DFT results

Calculations on the band of the O-H stretch of weakly hydrogen-bonded OH bonded to Si (the higher in wavenumber of 2 such; 4 modes per cell) at the reacting site after the step O-H* + MoOCl4 → O-MoOCl3* + HCl on OH-terminated α-cristobalite SiO2(101) with 4.9 single Si-OH groups per nm² (in-plane cell area of 1.6 nm²) with rev-vdW-DF2 (remark: such values missed their lab check in r2SCAN+rVV10; the product may have lower forms) yield a harmonic wavenumber (intensity-weighted mean) of 3615 cm-1.